With r2SCAN, we obtain for BaSiP2 (C2/c) a volume per atom of 25 A^3/atom.
With r2SCAN, we obtain for Al$_{7}$FMnNb$_{8}$O$_{31}$ (Pm, #6) a density of 4.33 g/cm3 and an energy above the lowest-energy combination of other phases of 27 meV per atom.
Calculations on Ga$_{2}$Gd (P6/mmm, #191) with r2SCAN yield an energy of the FM state above the lowest magnetic order (collinear or noncollinear) of 9 meV per magnetic atom.
Calculations on CsCuSnS3 (P21/m) with r2SCAN+rVV10 yield a density of 4.10 g/cm3, an energy above the lowest-energy combination of other phases of 78 meV per atom and an atomisation energy per atom of 3.64 eV atom⁻¹.